DFT results

ordered Ga₀.₂₅In₀.₇₅As (R3m) was studied in PBEsol, where its mean atomic volume equals 27 Å³ per atom.